First-principles data

| formula | symmetry | theory | calculated band gap [eV] |
|---|---|---|---|
| WVS₂Te₂ | P3m1, No. 156 | vdW-DF-C09 | 0.00 |